First-principles data

HSE06-D3(BJ)//r2SCAN+rVV10 run on bare diamond(001) (2×1) surface, neutral P atom on C's site, cell cross-section 1.01 nm² parallel to the surface (remark: r2SCAN+rVV10 missed its lab check; a carrier lies partly on the slab's underside; its electronic state is in doubt; the reference's carrier lies at the surface, so it depends on that one's depth) finished: segregation energy from layer 9 to layer 3 (between dimer rows), negative if favorable = -2.43 eV, E_seg, 9th → 4th layer, between dimer rows (negative if favorable) = -1.73 eV, E_seg(9→4), site below a dimer row, negative = favourable = -0.02 eV, segregation energy from layer 9 to layer 6, negative if favorable = -0.42 eV